- Bi1 Sb1 Se3 [Pnma], -1% strain applied along the [010] axis: DFT (LDA) calculated direct gap E_g,dir 0.869 eV
- SrBaTi2O6 (strontium barium titanium oxide) [P4/mmm]: MACE-MPA-0 (machine-learned potential) atomic volume 12.7 Å³ per atom